- In$_4$AlAs$_3$Sb$_2$ (R3m), +1.5% (0001) biaxial strain, out-of-plane dimension fixed: AM05 average DOS within approximately ±0.2 eV of the Fermi level 0.044 states/eV per atom
- Na$_2$Li$_2$CaP$_2$ (R$\bar{3}$m): vdW-DF-cx calculated minimum vertical band gap 1.451 eV
- TaRu$_5$Si$_4$ (P4/mmm), +1.5% (110) biaxial strain, out-of-plane dimension fixed: PBEsol+DMFT largest long-lived d-shell local moment in the paramagnetic state 0.073 μ_B, maximum short-time (τ = 0) d-shell moment 1.448 μ_B, QP mass enhancement 1.068
- Ba$_2$SrSb$_2$AsP$_3$ (Cm): r2SCAN mean bond length between the Sb site and its 4 nearest neighbours 2.849 Å